DFT results

Calculations on BaLuCuSe2S (space group No. 63) with r²SCAN yield a distance to the next valence band of 0.06 eV.

With r²SCAN, we obtain for RbK3(SO4)2 (space group P-3m1) a distance to the next valence band of 0.00 eV.

Calculations on RbAc(HF2)2F2 (space group No. 15) with r²SCAN yield a distance to the next valence band of 0.00 eV.

Calculations on C9H9ClO3 (space group No. 4) with r2SCAN+rVV10 yield a distance to the next valence band of 0.42 eV.

With r²SCAN, we obtain for RbPbIO6 (space group No. 182) a distance to the next valence band of 0.00 eV.

With r²SCAN, we obtain for Rb2B12H12 (space group No. 202) a distance to the next valence band of 0.00 eV.

Calculations on SrMg2WN4 (space group Pmn21) with r²SCAN yield a distance to the next valence band of 0.00 eV.

Calculations on TlAcGeS4 (space group No. 11) with r2SCAN+rVV10 yield a distance to the next valence band of 0.08 eV.

With r²SCAN, we obtain for KCdBO3 (space group P63/mmc) a distance to the next valence band of 0.00 eV.

Calculations on C20H14CdN16S2 (space group No. 2) with r2SCAN+rVV10 yield a distance to the next valence band of 0.00 eV.

Calculations on RbNaAsS3 (space group C2/m) with r2SCAN+rVV10 yield a distance to the next valence band of 0.11 eV.

With r²SCAN, we obtain for KZnRhF6 (space group No. 74) a distance to the next valence band of 0.02 eV.

With r2SCAN+rVV10, we obtain for Rb3HTe (space group Pm-3m) a distance to the next valence band of 0.00 eV.

Calculations on CsAs2Se4 (space group No. 2) with r2SCAN+rVV10 yield a distance to the next valence band of 0.23 eV.

With r²SCAN, we obtain for cubic elpasolite Cs2KYF6 a distance to the next valence band of 0.00 eV.

With r2SCAN+rVV10, we obtain for C18H14BrN3O2 (space group No. 2) a distance to the next valence band of 0.27 eV.